DFT results

Br added to a Ga dangling bond backed by two As and one O, near the interface between Al2O3 and the cation-terminated (001) face of In0.5Ga0.5As, 0.4 Å into the In0.5Ga0.5As from interface 1, the upper cation-terminated (001) face of In0.5Ga0.5As against Al2O3 by HISS (remark: one site in one model; shallow levels aren't counted; a lower structure may be missing) -> stable charge across the gap of In0.5Ga0.5As 0.00 e